1. BaAl2O(BO3)2 [R32, no. 155], free carriers (electrons): r²SCAN+SOC highest power factor over relaxation time (300 K) 3.1 ×10¹⁰ W/(m K² s), highest power factor over relaxation time (600 K) 8.5 ×10¹⁰ W/(m K² s), highest power factor over relaxation time (900 K) 15 ×10¹⁰ W/(m K² s)